Simulation summary

* chalcopyrite lithium aluminum ditelluride, (1 1 0) face, t_film = 15.7 Å: r2SCAN electron affinity 3.41 eV
* AlCuSeTe [#9], (0 1 0) face, t_film = 8.2 Å: HSE06 electron affinity 3.55 eV
* Hg3BeS4 [#121], (1 0 0) face, t_film = 11.2 Å: HSE06 electron affinity 5.28 eV
* YScCu2O4 [P-3m1], (11-20) surface, 6.7 Å film: r2SCAN electron affinity 1.68 eV
* Pb3MgS3Se [#8], (0 1 0) face, t_film = 8.2 Å: PBEsol electron affinity 3.43 eV
* ordered Sb2SSe0.5Te1.5 [#8], two-dimensional (2D) nanosheet, thickness 1 layer: r2SCAN+D3(BJ) (remark: doubtful) electron affinity 4.92 eV
* MgSO4 [I-4], (100) surface, 13.1 Å film: r2SCAN electron affinity 3.02 eV
* AsP, Ge substituting for As in a sheet, 6.25% Ge: SOGGA electron affinity 4.84 eV
* AuSr2N [#11], (0 1 0) face, t_film = 7.8 Å: HISS electron affinity 2.66 eV
* ordered Rb0.5Na0.5HgBr3 [#148], (11-20) face, t_film = 10.7 Å: PBEsol+D3(BJ) electron affinity 3.98 eV
* BiSbSTe2 [Cm], sheet, 2 layers: optB88-vdW (remark: doubtful) electron affinity 4.23 eV
* PbMg2S3 [#164], (11-20) face, t_film = 9.5 Å: PBEsol+D3(BJ) electron affinity 3.75 eV